Computed values

MnNb3 (Cmmm) by r²SCAN => softest optical mode frequency at q = 0 (negative if unstable) 113.7 cm^-1
PtSnHf2Se8 (P2/m), +2.4% [100] uniaxial strain by r2SCAN+D3(BJ) => softest optical mode frequency at q = 0 (negative if unstable) -49.01 cm^-1
NiIr2 (P-3m1) by PBEsol => softest optical mode frequency at q = 0 (negative if unstable) 99.68 cm^-1
LaAuCdSb2 (P3m1), on the lattice of LaAuZnSb2 by r²SCAN => softest optical mode frequency at q = 0 (negative if unstable) 49.67 cm^-1